Computed values

compound	system	functional	remark	energy of the proposed path's top above the adsorbed reactant [eV]
the reaction Ru(dmbd)(CO)* → Ru(CO)* + dmbd* on Ru(0001)	dmbd: 2,3-dimethylbutadiene	r²SCAN+rVV10//rev-vdW-DF2	the same calculation in rev-vdW-DF2 missed its lab check; no saddle, as the path falls straight to the products	0.67